Task: estimate the RPBE on rescaled r2SCAN geometries result for a free-standing (111) slab, 0.87 nm thick, of titanium disilicide (Fddd) (a the shortest and c the longest lattice parameter, 14-atomic-layer film, Si-terminated top and bottom by a cut 0.28 Å above the next Si layer, F coverage of 4.4 atoms/nm² as an ordered layer on the top face) (remark: not checked against measurements; for the clean film: partly reconstructed from the ideal cut).
Answer: fluorine adsorption energy ΔE_ads per adatom (referenced to ½ F₂, negative if favorable, without zero-point correction) -3.65 eV